r²SCAN+U gives Li7GaCr6O14 (lithium gallium chromium oxide) [R-3] a formation energy of -2.39 eV per atom.
DFT-r2SCAN predicts that SrGa2S4 (strontium gallium sulfide) [Ama2] has a magnetic moment of 0.00 μB per atom.
DFT-r2SCAN gives Co2Al3 intermetallic [I4/mmm] (remark: the magnetic order is undecided) a magnetic moment of 0.00 μB per atom.
r²SCAN+DMFT at 600 K with a fixed double counting predicts that FeCu intermetallic [P4/mmm] (double counting: fixed, kelvin: 600) has a magnetic ions' share of the states at the poorer edge of the gap by DMFT, taken as 0 if there is no gap or a wide band sets it of 0.00 %.
DFT-r2SCAN gives FeIrGa intermetallic [Pnma] a self-consistent anisotropy field in r2SCAN of 15.4 T, a self-consistent magnetic hardness κ in r2SCAN of 2.84, a self-consistent bound on the energy product in r2SCAN of 179 kJ/m³ and a magnetisation μ0M in r2SCAN of 0.95 T.
DFT-r2SCAN predicts that Co3Ni intermetallic [I4/mmm] has a shear modulus of 102 GPa and a Young's modulus of 265 GPa.
DFT-r2SCAN gives Sc2Sn intermetallic [P6_3/mmc] a largest atomic moment of 0.73 μB, a magnetisation of 0.31 T, a size of the spin polarisation at Fermi level of 26 % and a lead of parallel spins over the best other order of 35 meV per magnetic atom.
DFT-HSE06 predicts that MnMoO4 (manganese molybdenum oxide) [Pnma] has a magnetic moment of 0.00 μB per atom.
r²SCAN+rVV10 gives CuBi3 intermetallic [P-1] a volume of 29.4 Å³ per atom.
DFT-HSE06 gives NaLiLu2(NO3)8 [P1] a volume of 12.8 Å³ per atom.
PBEsol+DMFT at 600 K gives Cu3V4O12 (copper vanadium oxide) [Im-3] a magnetic ions' share of the states at the poorer edge of the gap by DMFT, taken as 0 if there is no gap or a wide band sets it of 0.00 %.
r²SCAN+rVV10 predicts that BiInO3 (bismuth indium oxide) [P2_1/c] has a density of 8.56 g/cm³ and a cohesive energy of 4.35 eV/atom.